α-cristobalite SiO2(101) with 4.9 single silanols per nm², N atom (in C7H13N2Zr; bonded to 2 H and Zr; accepting an H bond from O) of the adsorbed product of the step O-Zr(C5H5)(NMe2)2* + NH3 → O-Zr(C5H5)(NH2)(NMe2)* + HNMe2 (earlier: ZrCp(NMe2)3 binds at O-H and loses NMe2 as HNMe2), coverage 0.61 per nm² | HSE06 ΔSCF on r2SCAN+rVV10 geometries (remark: not checked against measurements; the product may have lower forms) | N 1s binding energy shift relative to N bonded to 3 H in gas-phase NH3: -2.14 eV
beta-silicon nitride, Pt_i defect, charge 0, atom: N with 3 Si at 1.76 to 1.77 Å and 1 Pt at 2.37 Å, 2.4 Å from the defect | HSE06 ΔSCF on r2SCAN geometries (remark: such values missed their lab check) | N 1s BE shift referenced to the same crystallographic site in the pristine host: 0.38 eV | ΔEB(N 1s) relative to the perfect-crystal N site average: 0.48 eV